At the PBEsol on rescaled r2SCAN geometries level, an additional Br atom in a-Ta2N (averaged over structural models, half occupation of the deepest site at equilibrium with ideal-gas Br2) (remark: not checked against measurements; a cell of the glass isn't fully settled; a most stable site has a host atom moved to another place, and a lower one may have been missed; a site's energy may be too low, if the glass itself settled; a learned potential made the glass) shows a log10 of the gas pressure in bar (25 °C) of 10.3, a log10 of the gas pressure in bar (100 °C) of 10.2 and a log10 of the gas pressure in bar (400 °C) of 9.7.
According to PBEsol on rescaled r2SCAN geometries, an additional O atom in a-Ta50Si20N30 (averaged over supercells, half-occupancy condition for the most stable site with an ideal triplet O2 gas) (remark: not checked against measurements; a most stable site has a host atom moved to another place, and a lower one may have been missed; the glass itself settled at a site, which makes this unsure; a site's energy may be too low, if the glass itself settled; a learned potential made the glass) has a log10 of the gas pressure in bar (25 °C) of -118.0, a log10 of the gas pressure in bar (100 °C) of -92.4 and a log10 of the gas pressure in bar (400 °C) of -47.1.